Calculations on the (211) surface of ZrFe4Al in #216 with r2SCAN meta-GGA yield a γ_surf of 2.22 J/m².
Calculations on TiTe7S16 in #166 with HSE06+D3 yield a magnetic moment of 0.00 Bohr magnetons per atom.